Computed values

compound & symmetry & system & method & remark & result \\
\hline
a-InGaZnO (In:Ga:Zn = 2:1:1) & - & nearest metal to an H on metal at an O vacancy holding one H (charge +1) & HSE06 ΔSCF on r2SCAN geometries & not checked against measurements; a learned potential made the glass; without the cell's charged background, about 0.2 eV higher per unit of positive charge; some sites include a lasting rearrangement of the glass & Zn 2p XPS binding-energy shift from the element's average in the defect-free film (lowest of 7 sites occupied by Zn) 0.18 eV; shift in Zn 2p core-electron binding energy (ΔCEBE) from the Zn average of the film without defects, maximum of 7 zinc sites 0.85 eV; Zn 2p core-level shift (CLS) from the mean Zn 2p binding energy of the defect-free film, averaged over the 4 sites with 3 O and 1 H nearest neighbours 0.47 eV; Zn 2p core-level shift (CLS) from the mean Zn 2p binding energy of the defect-free film, averaged over the 3 sites with 4 O and 1 H nearest neighbours 0.39 eV \\
gallium zinc oxide (amorphous, 2 Ga per 1 Zn) & - & Zn atom (with a share of the trapped electrons; neighbours O at 1.94, 2.12 and 2.13 Å; nearest metal Ga at 2.39 Å; 4.01 Å from the defect) at interstitial H (charge -1; as a hydroxyl; nearest metals Ga at 2.5 Å, Zn at 2.5 Å, Ga at 2.5 Å, Ga at 2.7 Å and Ga at 2.8 Å) & HSE06 ΔSCF on r2SCAN geometries & not checked against measurements; a learned potential made the glass; metals trap two of the electrons; without the cell's charged background, about 0.2 eV higher per unit of positive charge & Zn 2p XPS binding energy shift vs. the mean over Zn atoms in the defect-free film 0.31 eV \\
a-InGaZnO (In:Ga:Zn = 3:1:1) & - & Zn atom (neighbours O at 1.96, 1.99, 2.04 and 2.43 Å; H at 1.60 Å; nearest metal Ga at 2.91 Å; 1.6 Å from the defect) at an O vacancy holding one H (charge -1; as H on metal; the missing O was bonded to 2 In and 2 Zn; nearest metals Zn at 1.7 Å, Zn at 1.9 Å, In at 2.4 Å, Zn at 2.5 Å and Ga at 3.2 Å) & LAK ΔSCF on r2SCAN geometries & not checked against measurements; a learned potential made the glass; it may ionize in a larger cell; metals trap two of the electrons, and in HSE06 such forms are almost never as stable as charge +1; includes a lasting rearrangement of the glass; without the cell's charged background, about 0.2 eV higher per unit of positive charge & Zn 2p XPS binding energy shift vs. the mean over Zn atoms in the defect-free film -0.04 eV \\
indium zinc oxide (amorphous, 1 In per 5 Zn) & - & Zn atom (with a share of the trapped electrons; neighbours O at 1.92, 1.95 and 2.29 Å; nearest metal Zn at 2.43 Å; 2.55 Å from the defect) at interstitial H (charge -1; as a hydroxyl; nearest metals Zn at 2.4 Å, Zn at 2.4 Å, Zn at 2.5 Å, Zn at 2.6 Å and Zn at 2.6 Å) & r2SCAN ΔSCF & not checked against measurements; a learned potential made the glass; it may ionize in a larger cell; metals trap two of the electrons, and in HSE06 such forms are almost never as stable as charge +1; includes a lasting rearrangement of the glass; without the cell's charged background, about 0.2 eV higher per unit of positive charge & Zn 2p XPS binding energy shift vs. the mean over Zn atoms in the defect-free film -0.01 eV \\
amorphous In-Ga-Zn oxide (In:Ga:Zn = 5:1:6) & - & Zn atom (neighbours O at 1.92, 1.94, 1.96 and 2.10 Å; nearest metal Zn at 3.05 Å; 1.87 Å from the defect) at an O vacancy (charge +2; the missing O was bonded to 1 In, 1 Ga and 2 Zn; nearest metals Zn at 1.9 Å, Zn at 2.2 Å, Ga at 2.4 Å, In at 2.6 Å and Zn at 3.1 Å) & LAK ΔSCF on r2SCAN geometries & not checked against measurements; a learned potential made the glass; without the cell's charged background, about 0.2 eV higher per unit of positive charge & Zn 2p XPS binding energy shift vs. the mean over Zn atoms in the defect-free film 0.35 eV \\
a-InGaZnO (In:Ga:Zn = 1:3:6) & - & Zn atom (with a share of the trapped electrons; neighbours O at 1.94, 1.95 and 2.01 Å; nearest metal In at 2.56 Å; 3.58 Å from the defect) at interstitial H (charge -1; as a hydroxyl; nearest metals Zn at 2.3 Å, Zn at 2.4 Å, Ga at 2.6 Å, Zn at 2.6 Å and In at 3.0 Å) & LAK ΔSCF on r2SCAN geometries & not checked against measurements; a learned potential made the glass; metals trap two of the electrons, and in HSE06 such forms are almost never as stable as charge +1; includes a lasting rearrangement of the glass; without the cell's charged background, about 0.2 eV higher per unit of positive charge & Zn 2p XPS binding energy shift vs. the mean over Zn atoms in the defect-free film -0.37 eV \\
a-InGaZnO (In:Ga:Zn = 4:1:1) & - & Zn atom (with a share of the trapped electrons; neighbours O at 1.98, 2.04 and 2.05 Å; nearest metal Ga at 2.44 Å; 3.76 Å from the defect) at interstitial H (charge -1; as a hydroxyl; nearest metals Zn at 2.4 Å, In at 2.7 Å, In at 3.1 Å, Ga at 3.1 Å and Ga at 3.2 Å) & HSE06 ΔSCF on r2SCAN geometries & not checked against measurements; a learned potential made the glass; it may ionize in a larger cell; metals trap two of the electrons, and in HSE06 such forms are almost never as stable as charge +1; includes a lasting rearrangement of the glass; without the cell's charged background, about 0.2 eV higher per unit of positive charge & Zn 2p XPS binding energy shift vs. the mean over Zn atoms in the defect-free film -0.51 eV \\
indium zinc oxide (amorphous, 1 In per 3 Zn) & - & Zn atom (neighbours O at 1.99, 2.01 and 2.06 Å; H at 1.56 Å; nearest metal Zn at 2.88 Å; 1.56 Å from the defect) at interstitial H (charge -1; as H on metal; nearest metals Zn at 1.6 Å, Zn at 2.4 Å, Zn at 2.4 Å, Zn at 2.7 Å and Zn at 3.2 Å) & r2SCAN ΔSCF & not checked against measurements; a learned potential made the glass; usually not the lowest form at this charge; includes a lasting rearrangement of the glass; without the cell's charged background, about 0.2 eV higher per unit of positive charge & Zn 2p XPS binding energy shift vs. the mean over Zn atoms in the defect-free film 0.26 eV \\
a-SiO₂/a-InGaZnO₄ stack & - & Zn atom (bonded to 3 O at 1.90 to 2.07 Å and 1 N at 2.00 Å; bonded to the added N; 1.1 Å into the amorphous InGaZnO4 from the interface) at an O vacancy with added N (charge -1; at the interface) in a stack & HSE06 ΔSCF & atoms' shifts narrowly missed their lab check; one small model of the interface; includes a wider rearrangement of the stack & XPS binding-energy shift of Zn 2p from the same atom's defect-free value -0.39 eV \\
amorphous In-Ga-Zn oxide (In:Ga:Zn = 2:3:1) & - & Zn atom (neighbours O at 2.03, 2.08, 2.11, 2.12 and 2.14 Å; nearest metal Ga at 2.92 Å), defect-free, quenched sample 7 & HSE06 ΔSCF on r2SCAN geometries & not checked against measurements; a learned potential made the glass & Zn 2p XPS binding energy shift vs. the mean over Zn atoms in the defect-free film 0.07 eV \\
amorphous In-Ga-Zn oxide (In:Ga:Zn = 1:1:2) & - & Zn atom (neighbours O at 2.02, 2.07, 2.09, 2.09 and 2.31 Å; nearest metal Zn at 2.79 Å), defect-free, quenched sample 8 & HSE06 ΔSCF on r2SCAN geometries & not checked against measurements; a learned potential made the glass & Zn 2p XPS binding energy shift vs. the mean over Zn atoms in the defect-free film 0.16 eV \\
amorphous In-Zn oxide (In:Zn = 1:2) & - & Zn atom (neighbours O at 1.85, 1.90 and 1.91 Å; nearest metal Zn at 3.03 Å), defect-free, quenched sample 7 & r2SCAN ΔSCF & not checked against measurements; a learned potential made the glass & Zn 2p XPS binding energy shift vs. the mean over Zn atoms in the defect-free film 0.40 eV \\
zinc-blende ZnS & #216 & Al–vacancy complex (AlZn–VS), charge -1, atom: Zn with 3 S at 2.44 to 2.95 Å and 1 Al at 2.49 Å, 1.7 Å from the defect & HSE06 ΔSCF on r2SCAN geometries & such values missed their lab check, which had only other elements & Zn 2p core-level binding energy shift from the defect-free crystal -0.71 eV \\
a-HfO₂/a-InGaZn₄O₇ stack & - & Zn atom (bonded to 4 O at 1.91 to 2.07 Å; 2.3 Å from the defect's centre; 1.5 Å into the amorphous HfO2 from the interface) at an O vacancy (charge +2; 3.1 Å into the amorphous HfO2 from the interface) in a stack & HSE06 ΔSCF & atoms' shifts narrowly missed their lab check; one small model of the interface; includes a wider rearrangement of the stack & XPS binding-energy shift of Zn 2p from the same atom's defect-free value 0.47 eV \\
gallium zinc oxide (amorphous, 1 Ga per 2 Zn) & - & Zn atom (neighbours O at 1.97, 2.02 and 2.03 Å; H at 1.62 Å; nearest metal Zn at 2.72 Å; 1.62 Å from the defect) at an O vacancy with one H 2.8 Å away (charge -1; as H on metal; the missing O was bonded to 3 Ga; the metals nearest to the vacant site are Ga at 1.5 Å, Ga at 1.6 Å, Ga at 2.5 Å, Zn at 3.3 Å and Zn at 3.7 Å) & r2SCAN ΔSCF & not checked against measurements; a learned potential made the glass; metals trap two of the electrons, and in HSE06 such forms are almost never as stable as charge +1; without the cell's charged background, about 0.2 eV higher per unit of positive charge & Zn 2p XPS binding energy shift vs. the mean over Zn atoms in the defect-free film -0.27 eV \\
gallium zinc oxide (amorphous, 1 Ga per 5 Zn) & - & Zn atom (neighbours O at 1.90, 1.95 and 1.99 Å; nearest metal Zn at 2.82 Å; 2.63 Å from the defect) at interstitial H (charge +1; as a hydroxyl; nearest metals Zn at 2.4 Å, Zn at 2.5 Å, Zn at 2.6 Å, Zn at 2.6 Å and Ga at 2.8 Å) & r2SCAN ΔSCF & not checked against measurements; a learned potential made the glass; without the cell's charged background, about 0.2 eV higher per unit of positive charge & Zn 2p XPS binding energy shift vs. the mean over Zn atoms in the defect-free film 0.86 eV \\